First-principles data

a c-HfO2 (110) slab in vacuum (Fm-3m, 5 cation layers) (symmetry-restricted, without adsorbates) was studied in PBEsol on r2SCAN+rVV10 geometries (remark: not checked against measurements), where its energy of the crystal that it was cut from relative to the bulk monoclinic (P21/c) phase equals 203.4 meV per cation.
a freestanding (100)-oriented tetragonal Hf0.5Zr0.5O2 (P42/nmc) thin film with a thickness of 12 cation layers (hkl relative to a 3.6 Å × 3.6 Å × 5.2 Å cell, alternating Hf and Zr cation planes, unpassivated) was studied in r2SCAN+rVV10 (remark: not checked against measurements), where its energy of the crystal that it was cut from relative to the bulk monoclinic (P21/c) phase equals 94.5 meV per cation.
a free-standing (010) film of 8 cation layers cut from non-polar orthorhombic (Pbcn) ZrO2 (indexed on a 5.0 × 5.6 × 5.2 Å cell, bare) was studied in one-shot HSE06 on r2SCAN+rVV10 orbitals and geometries (remark: not checked against measurements), where its energy of the crystal that it was cut from relative to the bulk monoclinic (P21/c) phase equals 108.6 meV per cation.